First-principles data

PBEsol gives tetragonal CuNaSe (space group P4/nmm) (-2.4% [110] uniaxial strain) an energy relative to the unstrained cell of 1.857 meV/atom.

PET-OMAD-S (machine-learned potential) predicts that GeSi4 (space group R3m) (-2% uniaxial strain along [0001]) has a volume of 20.3 Å³/atom.